Simulation summary

The N_i (q = 0) defect in La3PSe2 (P-3m1) (24-atom cell) was studied in vdW-DF2, where its DOS within ~0.4 eV of EF equals 0.447 states/eV per atom.